First-principles data

Q: What does DFT-PBEsol give for ScInN2 [P4/mmm]?
A: The lowest optical phonon at the zone centre (negative if imaginary) is 151.4 cm⁻¹.

Q: What does DFT (r2SCAN) give for tetragonal In (indium) [I4_1/amd] (remark: without LO-TO splitting)?
A: The highest zone-center phonon frequency is 113 cm-1.